DFT results

In the lab, MnTe (P63/mmc) shows a bulk modulus of 54 GPa. With MACE-MPA-0+D3(BJ) (machine-learned potential), we obtain for MnTe [Cmc21] (remark: doubtful) a bulk modulus B of 31 GPa.
With PET-OMAD-S (machine-learned potential), we obtain for cubic BaTaO3 [Pm-3m] a polycrystalline longitudinal sound velocity of 5.957 km/s, an aggregate shear-wave velocity VS of 3.251 km/s and a θD from the mean sound velocity of 453.0 K.